Calculated properties

Mo₂RuRh₃Si₂ [I4mm], -1.6% uniaxial strain parallel to [110] by MACE-MPA-0 (machine-learned potential) => E_strain 4.163 meV/atom, σ (uniaxial, tension positive) -6.228 GPa
MgYAl4 [Immm] by SevenNet-l3i5 (machine-learned potential) => enthalpy of formation -0.26 eV per atom
Pt₃Au₂ [P3̄m1] by r2SCAN meta-GGA => near-Fermi-level density of states (DOS, window half-width ≈ 0.2 eV) 0.892 states/eV per atom, orientationally averaged unscreened plasma frequency 7.037 eV, Drude ħω_p (ab-plane component) 7.514 eV, unscreened plasma frequency along c 5.968 eV, product of resistivity and electron mean free path, averaged over directions 6.450 10⁻¹⁶ Ω m², in-plane ρλ product 5.744 10⁻¹⁶ Ω m²
ordered In₀.₅Al₀.₅S [C2/c] by r2SCAN meta-GGA => bulk modulus K 22 GPa